First-principles data

When hexafluoroacetylacetone (enol) adsorbed on bare rutile SnO2(110) (coverage 0.78 per nm², reacted: split into C5HO2F6 (on Sn) and H (on O), 1 O-H bond opened) is calculated with r2SCAN+rVV10 (remark: not checked against measurements; depends on the slab's thickness; other products may be lower), the reactive adsorption energy relative to the gas-phase molecule (negative = exothermic) is -3.24 eV.
We ran r2SCAN on YNi$_4$Si in #65 (c < a < b setting) and found that its a is 5.027 Å, its unit cell dimension b is 8.121 Å and its lattice constant c is 3.909 Å.
We ran r2SCAN on a complex of a nitrogen interstitial and a nitrogen interstitial in gallium(III) nitride (charge +2, atom: Ga with 5 N at 1.85 to 2.39 Å and 2 Ga at 2.68 Å, 1.9 Å from the defect) and found that its net Bader charge on Ga in the ground state is 1.59 e and its defect-induced change in the Bader charge on gallium is -0.02 e.
We ran PBEsol on the band of the antisymmetric deformation of CH3 bonded to Si (6 modes per cell) at the reacting site after the step Si-H* + SiMe3Cl → Si-SiMe3* + HCl on Si(100)-(2×1), with one H on each dimer atom (1.2 nm² cell) (remark: not checked against measurements; the product may have lower forms; rough, from few k-points) and found that its I$_{IR}$ per cell (in-plane, x + y) is 64 km/mol.